| formula | space group | functional | result |
|---|---|---|---|
| RhPd$_{4}$Pt$_{5}$ | P4/mmm | r2SCAN | DOS at E$_{F}$ with SOC 1.55 per eV per atom |
| CrNi3Ir | P21/m | r2SCAN | DOS at E$_{F}$ with SOC 1.12 per eV per atom; cohesive energy with SOC 4.71 eV per atom |
| Pd3Pb | Pm-3m | r2SCAN | DOS at E$_{F}$ with SOC 0.15 per eV per atom |
| HfPd$_{5}$In$_{4}$ | P4/mmm | r2SCAN | DOS at E$_{F}$ with SOC 0.36 per eV per atom |